Simulation summary

r2SCAN+rVV10 gives the reaction P-O + H2 → P-H + H-O of one molecule with one P-O bond in BPSG oxide with atomic ratios B/Si = 3/14 and P/Si = 2/14 (simulation cell Si28B6P4O75) (at one 1.56 Å bond picked for a low transition state, with the attacked P bonded to 4 O, and the leaving O to 1 P and 1 Si at an angle of 152° to the bond, at the transition state) (remark: the glass is a bond-switching model; other bonds change too; the highest of 3 saddles; the H passes by way of another atom; a higher saddle may lie on the way) a P···O separation of the attacked centre and the leaving atom of 1.62 Å, a separation between the P under attack and the incoming molecule's attacking H of 1.76 Å, an attacking hydrogen–transferred hydrogen separation of 2.03 Å and a distance d(O–H) between the leaving and transferred atoms of 3.29 Å.
r2SCAN+rVV10 gives the reaction P-O + HCl → P-Cl + H-O of one molecule with one P-O bond in P2O5-SiO2 glass with an atomic ratio Si:P of 8:1 (model composition Si32P4O74) (at one 1.58 Å bond picked for a low product, with the attacked P bonded to 4 O, and the leaving O to 1 P and 1 Si at an angle of 143° to the bond, at the transition state) (remark: the glass is a bond-switching model) a P···O separation of the attacked centre and the leaving atom of 2.05 Å, a d(P–Cl) between the attacked atom and the Cl from the molecule of 2.58 Å, a d(Cl_molecule–H_transferred) of 1.78 Å and a distance d(O–H) between the leaving and transferred atoms of 1.04 Å.